{"compound": "gaseous Cp", "system": "name: cyclopentadienyl radical", "method": "binary-encounter-Bethe (BEB) theory on Hartree-Fock orbitals with an ωB97M-V threshold", "remark": "not checked against measurements", "total electron-impact ionization cross section at 70 eV [Å²]": 10.7, "total electron-impact ionization cross section at 100 eV [Å²]": 10.4, "total electron-impact ionization cross section at 200 eV [Å²]": 8.24, "total electron-impact ionization cross section at 500 eV [Å²]": 4.83, "total electron-impact ionization cross section at 1000 eV [Å²]": 2.92}
{"compound": "gaseous Pd(PF3)3", "system": "name: tris(trifluorophosphine)palladium", "method": "binary-encounter-Bethe (BEB) theory on Hartree-Fock orbitals with an ωB97M-V threshold", "remark": "not checked against measurements; Hartree-Fock's electronic state may differ from DFT's", "total electron-impact ionization cross section at 70 eV [Å²]": 18.3, "total electron-impact ionization cross section at 100 eV [Å²]": 19.6, "total electron-impact ionization cross section at 200 eV [Å²]": 17.9, "total electron-impact ionization cross section at 500 eV [Å²]": 11.8, "total electron-impact ionization cross section at 1000 eV [Å²]": 7.49}
{"compound": "gaseous NbOCl", "system": "name: chlorooxoniobium", "method": "binary-encounter-Bethe (BEB) theory on Hartree-Fock orbitals with an ωB97M-V threshold", "remark": "not checked against measurements; Hartree-Fock's electronic state may differ from DFT's", "total electron-impact ionization cross section at 70 eV [Å²]": 9.20, "total electron-impact ionization cross section at 100 eV [Å²]": 8.99, "total electron-impact ionization cross section at 200 eV [Å²]": 7.22, "total electron-impact ionization cross section at 500 eV [Å²]": 4.29, "total electron-impact ionization cross section at 1000 eV [Å²]": 2.61}
{"compound": "gaseous BiF", "system": "name: bismuth monofluoride", "method": "binary-encounter-Bethe (BEB) theory on Hartree-Fock orbitals with an ωB97M-V threshold", "remark": "not checked against measurements", "total electron-impact ionization cross section at 70 eV [Å²]": 5.53, "total electron-impact ionization cross section at 100 eV [Å²]": 5.25, "total electron-impact ionization cross section at 200 eV [Å²]": 4.10, "total electron-impact ionization cross section at 500 eV [Å²]": 2.41, "total electron-impact ionization cross section at 1000 eV [Å²]": 1.46}
{"compound": "gaseous HfCl3(NEt2)", "system": "name: trichloro(diethylamido)hafnium", "method": "binary-encounter-Bethe (BEB) theory on Hartree-Fock orbitals with an ωB97M-V threshold", "remark": "not checked against measurements; Hartree-Fock's electronic state may differ from DFT's", "total electron-impact ionization cross section at 70 eV [Å²]": 24.6, "total electron-impact ionization cross section at 100 eV [Å²]": 24.0, "total electron-impact ionization cross section at 200 eV [Å²]": 19.0, "total electron-impact ionization cross section at 500 eV [Å²]": 11.1, "total electron-impact ionization cross section at 1000 eV [Å²]": 6.73}
{"compound": "gaseous SiH3(SMe)", "system": "name: (methanethiolato)silane", "method": "binary-encounter-Bethe (BEB) theory on Hartree-Fock orbitals with an ωB97M-V threshold", "remark": "not checked against measurements", "total electron-impact ionization cross section at 70 eV [Å²]": 10.8, "total electron-impact ionization cross section at 100 eV [Å²]": 10.2, "total electron-impact ionization cross section at 200 eV [Å²]": 7.69, "total electron-impact ionization cross section at 500 eV [Å²]": 4.33, "total electron-impact ionization cross section at 1000 eV [Å²]": 2.58}
{"compound": "gaseous Ru(O)H", "system": "name: hydridooxoruthenium", "method": "binary-encounter-Bethe (BEB) theory on Hartree-Fock orbitals with an ωB97M-V threshold", "remark": "not checked against measurements; Hartree-Fock's electronic state may differ from DFT's", "total electron-impact ionization cross section at 70 eV [Å²]": 6.55, "total electron-impact ionization cross section at 100 eV [Å²]": 6.54, "total electron-impact ionization cross section at 200 eV [Å²]": 5.48, "total electron-impact ionization cross section at 500 eV [Å²]": 3.39, "total electron-impact ionization cross section at 1000 eV [Å²]": 2.10}
{"compound": "gaseous MoBr2", "system": "name: molybdenum dibromide", "method": "binary-encounter-Bethe (BEB) theory on Hartree-Fock orbitals with an ωB97M-V threshold", "remark": "not checked against measurements; Hartree-Fock's electronic state may differ from DFT's", "total electron-impact ionization cross section at 70 eV [Å²]": 12.8, "total electron-impact ionization cross section at 100 eV [Å²]": 12.0, "total electron-impact ionization cross section at 200 eV [Å²]": 9.20, "total electron-impact ionization cross section at 500 eV [Å²]": 5.25, "total electron-impact ionization cross section at 1000 eV [Å²]": 3.15}
{"compound": "gaseous Si(iPr)4", "system": "name: tetraisopropylsilane", "method": "binary-encounter-Bethe (BEB) theory on Hartree-Fock orbitals with an ωB97M-V threshold", "remark": "not checked against measurements", "total electron-impact ionization cross section at 70 eV [Å²]": 36.1, "total electron-impact ionization cross section at 100 eV [Å²]": 35.0, "total electron-impact ionization cross section at 200 eV [Å²]": 27.4, "total electron-impact ionization cross section at 500 eV [Å²]": 15.9, "total electron-impact ionization cross section at 1000 eV [Å²]": 9.60}
{"compound": "gaseous IrH(CO)4", "system": "name: tetracarbonylhydridoiridium", "method": "binary-encounter-Bethe (BEB) theory on Hartree-Fock orbitals with an ωB97M-V threshold", "remark": "not checked against measurements; Hartree-Fock's electronic state may differ from DFT's", "total electron-impact ionization cross section at 70 eV [Å²]": 15.2, "total electron-impact ionization cross section at 100 eV [Å²]": 15.5, "total electron-impact ionization cross section at 200 eV [Å²]": 13.2, "total electron-impact ionization cross section at 500 eV [Å²]": 8.25, "total electron-impact ionization cross section at 1000 eV [Å²]": 5.13}
{"compound": "gaseous SiMe3(vinyl)", "system": "name: vinyltrimethylsilane", "method": "binary-encounter-Bethe (BEB) theory on Hartree-Fock orbitals with an ωB97M-V threshold", "remark": "not checked against measurements", "total electron-impact ionization cross section at 70 eV [Å²]": 16.6, "total electron-impact ionization cross section at 100 eV [Å²]": 16.1, "total electron-impact ionization cross section at 200 eV [Å²]": 12.5, "total electron-impact ionization cross section at 500 eV [Å²]": 7.23, "total electron-impact ionization cross section at 1000 eV [Å²]": 4.35}
{"compound": "gaseous MoClBr3", "system": "name: tribromochloromolybdenum", "method": "binary-encounter-Bethe (BEB) theory on Hartree-Fock orbitals with an ωB97M-V threshold", "remark": "not checked against measurements; Hartree-Fock's electronic state may differ from DFT's", "total electron-impact ionization cross section at 70 eV [Å²]": 18.2, "total electron-impact ionization cross section at 100 eV [Å²]": 17.3, "total electron-impact ionization cross section at 200 eV [Å²]": 13.3, "total electron-impact ionization cross section at 500 eV [Å²]": 7.63, "total electron-impact ionization cross section at 1000 eV [Å²]": 4.58}
{"compound": "gaseous RuCpCl(CO)", "system": "name: carbonylchloro(cyclopentadienyl)ruthenium", "method": "binary-encounter-Bethe (BEB) theory on Hartree-Fock orbitals with an ωB97M-V threshold", "remark": "not checked against measurements; Hartree-Fock's electronic state may differ from DFT's", "total electron-impact ionization cross section at 70 eV [Å²]": 20.6, "total electron-impact ionization cross section at 100 eV [Å²]": 20.4, "total electron-impact ionization cross section at 200 eV [Å²]": 16.6, "total electron-impact ionization cross section at 500 eV [Å²]": 9.90, "total electron-impact ionization cross section at 1000 eV [Å²]": 6.05}
{"compound": "gaseous CF2Cl", "system": "name: chlorodifluoromethyl radical", "method": "binary-encounter-Bethe (BEB) theory on Hartree-Fock orbitals with an ωB97M-V threshold", "remark": "not checked against measurements", "total electron-impact ionization cross section at 70 eV [Å²]": 5.96, "total electron-impact ionization cross section at 100 eV [Å²]": 6.18, "total electron-impact ionization cross section at 200 eV [Å²]": 5.38, "total electron-impact ionization cross section at 500 eV [Å²]": 3.40, "total electron-impact ionization cross section at 1000 eV [Å²]": 2.13}
{"compound": "gaseous NiI", "system": "name: nickel monoiodide", "method": "binary-encounter-Bethe (BEB) theory on Hartree-Fock orbitals with an ωB97M-V threshold", "remark": "not checked against measurements; its ionization threshold is unsure; Hartree-Fock's electronic state may differ from DFT's", "total electron-impact ionization cross section at 70 eV [Å²]": 8.49, "total electron-impact ionization cross section at 100 eV [Å²]": 7.87, "total electron-impact ionization cross section at 200 eV [Å²]": 6.02, "total electron-impact ionization cross section at 500 eV [Å²]": 3.59, "total electron-impact ionization cross section at 1000 eV [Å²]": 2.23}
{"compound": "gaseous MoCl4(NCMe)2", "system": "name: bis(acetonitrile)tetrachloromolybdenum", "method": "binary-encounter-Bethe (BEB) theory on Hartree-Fock orbitals with an ωB97M-V threshold", "remark": "not checked against measurements; its ionization threshold is unsure; Hartree-Fock's electronic state may differ from DFT's", "total electron-impact ionization cross section at 70 eV [Å²]": 29.8, "total electron-impact ionization cross section at 100 eV [Å²]": 28.9, "total electron-impact ionization cross section at 200 eV [Å²]": 22.7, "total electron-impact ionization cross section at 500 eV [Å²]": 13.3, "total electron-impact ionization cross section at 1000 eV [Å²]": 8.01}
{"compound": "gaseous In(OMe)2", "system": "name: dimethoxoindium", "method": "binary-encounter-Bethe (BEB) theory on Hartree-Fock orbitals with an ωB97M-V threshold", "remark": "not checked against measurements", "total electron-impact ionization cross section at 70 eV [Å²]": 12.4, "total electron-impact ionization cross section at 100 eV [Å²]": 12.5, "total electron-impact ionization cross section at 200 eV [Å²]": 10.5, "total electron-impact ionization cross section at 500 eV [Å²]": 6.49, "total electron-impact ionization cross section at 1000 eV [Å²]": 4.03}
{"compound": "gaseous Si(NCO)3", "system": "name: tris(isocyanato)silicon", "method": "binary-encounter-Bethe (BEB) theory on Hartree-Fock orbitals with an ωB97M-V threshold", "remark": "not checked against measurements", "total electron-impact ionization cross section at 70 eV [Å²]": 13.5, "total electron-impact ionization cross section at 100 eV [Å²]": 13.8, "total electron-impact ionization cross section at 200 eV [Å²]": 11.8, "total electron-impact ionization cross section at 500 eV [Å²]": 7.36, "total electron-impact ionization cross section at 1000 eV [Å²]": 4.57}
{"compound": "gaseous InMe2(OSiH3)", "system": "name: dimethyl(siloxo)indium", "method": "binary-encounter-Bethe (BEB) theory on Hartree-Fock orbitals with an ωB97M-V threshold", "remark": "not checked against measurements", "total electron-impact ionization cross section at 70 eV [Å²]": 15.1, "total electron-impact ionization cross section at 100 eV [Å²]": 14.8, "total electron-impact ionization cross section at 200 eV [Å²]": 11.9, "total electron-impact ionization cross section at 500 eV [Å²]": 7.16, "total electron-impact ionization cross section at 1000 eV [Å²]": 4.39}
{"compound": "gaseous ReCl3", "system": "name: rhenium trichloride", "method": "binary-encounter-Bethe (BEB) theory on Hartree-Fock orbitals with an ωB97M-V threshold", "remark": "not checked against measurements; Hartree-Fock's electronic state may differ from DFT's", "total electron-impact ionization cross section at 70 eV [Å²]": 13.4, "total electron-impact ionization cross section at 100 eV [Å²]": 13.0, "total electron-impact ionization cross section at 200 eV [Å²]": 10.2, "total electron-impact ionization cross section at 500 eV [Å²]": 5.97, "total electron-impact ionization cross section at 1000 eV [Å²]": 3.61}
{"compound": "gaseous RhF", "system": "name: rhodium monofluoride", "method": "binary-encounter-Bethe (BEB) theory on Hartree-Fock orbitals with an ωB97M-V threshold", "remark": "not checked against measurements; Hartree-Fock's electronic state may differ from DFT's", "total electron-impact ionization cross section at 70 eV [Å²]": 6.57, "total electron-impact ionization cross section at 100 eV [Å²]": 6.70, "total electron-impact ionization cross section at 200 eV [Å²]": 5.81, "total electron-impact ionization cross section at 500 eV [Å²]": 3.70, "total electron-impact ionization cross section at 1000 eV [Å²]": 2.32}
{"compound": "gaseous ZnH(NHtBu)", "system": "name: (tert-butylamido)hydridozinc", "method": "binary-encounter-Bethe (BEB) theory on Hartree-Fock orbitals with an ωB97M-V threshold", "remark": "not checked against measurements", "total electron-impact ionization cross section at 70 eV [Å²]": 16.1, "total electron-impact ionization cross section at 100 eV [Å²]": 15.8, "total electron-impact ionization cross section at 200 eV [Å²]": 12.9, "total electron-impact ionization cross section at 500 eV [Å²]": 7.88, "total electron-impact ionization cross section at 1000 eV [Å²]": 4.89}
{"compound": "gaseous Si(GeH3)(OMe)3", "system": "name: (germyl)trimethoxysilane", "method": "binary-encounter-Bethe (BEB) theory on Hartree-Fock orbitals with an ωB97M-V threshold", "remark": "not checked against measurements", "total electron-impact ionization cross section at 70 eV [Å²]": 18.9, "total electron-impact ionization cross section at 100 eV [Å²]": 18.7, "total electron-impact ionization cross section at 200 eV [Å²]": 15.2, "total electron-impact ionization cross section at 500 eV [Å²]": 9.04, "total electron-impact ionization cross section at 1000 eV [Å²]": 5.51}